Computed values

r2SCAN+rVV10 gives Bi2MgTe4 (R-3m) a bulk modulus of 32 GPa. r2SCAN+rVV10 gives GaAlSb2 (R3m) a bulk modulus of 57 GPa. DFT-r2SCAN gives YSc(BO3)2 (R-3) a bulk modulus of 161 GPa. DFT-r2SCAN gives orthorhombic perovskite yttrium scandate a bulk modulus of 178 GPa. DFT-r2SCAN predicts that Fe2VSi (Fm-3m) has a bulk modulus of 208 GPa. r2SCAN+rVV10 gives Cd2Sn2Sb3P (C2) a bulk modulus of 49 GPa. DFT-r2SCAN gives sodium dimolybdate (Cmce) a bulk modulus of 51 GPa. DFT-r2SCAN gives CaBeO2 (I-42d) a bulk modulus of 137 GPa.